crystal, space group, case, theory, result, measured
Sn2GeSiO8, I-4, -, rigid-ion Morse (force field), elastic stiffness coefficient c11 297.0 GPa; elastic stiffness coefficient c12 321.1 GPa; elastic stiffness coefficient c13 83.32 GPa; elastic stiffness coefficient c33 161.4 GPa; elastic stiffness coefficient c44 30.87 GPa, -
Co6WTa, P-6m2, -, EAM (force field), elastic stiffness coefficient c11 128.4 GPa; elastic stiffness coefficient c12 387.8 GPa; elastic stiffness coefficient c13 144.1 GPa; elastic stiffness coefficient c33 355.1 GPa; elastic stiffness coefficient c44 47.13 GPa, -
Ta3Sb2, R-3m, -, MACE-MPA-0 (machine-learned potential), elastic stiffness coefficient c11 193.4 GPa; elastic stiffness coefficient c12 136.9 GPa; elastic stiffness coefficient c13 84.10 GPa; elastic stiffness coefficient c33 159.0 GPa; elastic stiffness coefficient c44 8.66 GPa, -
bromargyrite (silver monobromide), -, relaxed from the rocksalt structure, vdW-DF-C09, elastic stiffness coefficient c11 101.9 GPa; elastic stiffness coefficient c12 36.65 GPa; elastic stiffness coefficient c44 -1.36 GPa, "C11 = 56.3 GPa (bromyrite, single crystal, 299 K), C12 = 33 GPa (rock-salt, single crystal, 300 K), C44 = 7.3 GPa (single crystal, 298 K)"
AgRbI2, P-3m1, -, PET-OMat-S (machine-learned potential), elastic stiffness coefficient c11 24.89 GPa; elastic stiffness coefficient c12 15.63 GPa; elastic stiffness coefficient c13 13.22 GPa; elastic stiffness coefficient c33 34.27 GPa; elastic stiffness coefficient c44 4.21 GPa, -
PbIn2, Fm-3m, -, PET-MAD-S 1.6 (machine-learned potential), elastic stiffness coefficient c11 31.08 GPa; elastic stiffness coefficient c12 38.26 GPa; elastic stiffness coefficient c44 -7.31 GPa, -
PdPtP, P-62m, -, PET-OMat-S (machine-learned potential), elastic stiffness coefficient c11 178.5 GPa; elastic stiffness coefficient c12 192.2 GPa; elastic stiffness coefficient c13 123.6 GPa; elastic stiffness coefficient c33 168.2 GPa; elastic stiffness coefficient c44 11.81 GPa, -
ZnSnO2, P3m1, -, SevenNet-0 (machine-learned potential), elastic stiffness coefficient c11 81.05 GPa; elastic stiffness coefficient c12 34.28 GPa; elastic stiffness coefficient c13 0.85 GPa; elastic stiffness coefficient c33 40.03 GPa; elastic stiffness coefficient c44 -27.04 GPa, -